Calculated properties

1. Sc2NbVSi2 in P-4m2, No. 115: optB88-vdW density of states N(E) averaged over approximately EF ± 0.4 eV 0.818 states/eV per atom, spin polarization near EF 1.08 %
2. Hf4SnPbAs6 in I-42m, No. 121: optB88-vdW density of states N(E) averaged over approximately EF ± 0.4 eV 0.397 states/eV per atom